First-principles data

1. monoclinic zirconium oxide (P21/c), H-Ta pair (H_i–Ta_Zr), charge +1, spin 1/2, about C1 symmetry, nucleus: Zr with 7 O at 2.05 to 2.25 Å, 3.4 Å from the atom with the most spin: DD-PBE0 on HSE06 geometries (remark: not checked against measurements; this charge is never the stable one) ⁹¹Zr nuclear quadrupole coupling constant (NQCC) -25.2 MHz